Simulation summary

wurtzite AlN (P63mc), Hf on Al's site next to Zr on Al's site, charge 0, spin 1, about Cs symmetry by r²SCAN on HSE06 geometries (remark: the ground state is unsure) → net spin on all the Al atoms 0.27 electrons, net spin on all the Hf atoms 0.47 electrons, net spin on all the N atoms 0.51 electrons, net spin on all the Zr atoms 0.75 electrons
corundum (alumina), Zn_Al-C_Al, spin-1 center in the +2 charge state, symmetry close to C1 by hybrid DFT (HSE06) → net spin on all the Al atoms -0.03 electrons, net spin on all the C atoms 0.00 electrons, net spin on all the O atoms 2.01 electrons, net spin on all the Zn atoms 0.02 electrons